HSE06 gives LaPdGeP (P4/nmm) a calculated E_gap of 0.0 eV.